Calculated properties

Compound, Symmetry, Method, Calculated band gap [eV]
K2Li2ZrO4, C2/m, HSE06, 5.33